According to rMS-RPBEl, TiAlB4 in P6/mmm (-1.5% biaxial strain in the (11-20) plane) has a calculated bandgap of 0.00 eV.
According to revTPSS, HfZrTi6N8 in #69 (strained +4.5% in shear between [100] and [010]) has an electronic DOS in a window of about ±0.4 eV centered on the Fermi energy of 0.400 states/eV per atom.
According to rMS-RPBEl, Ca3Ag2Al in P4/mmm has a calculated bandgap of 0.00 eV.
At the r2SCAN-L level, ε-Fe3Ge (-1.2% strain applied along the [0001] axis) shows a calculated bandgap of 0.00 eV.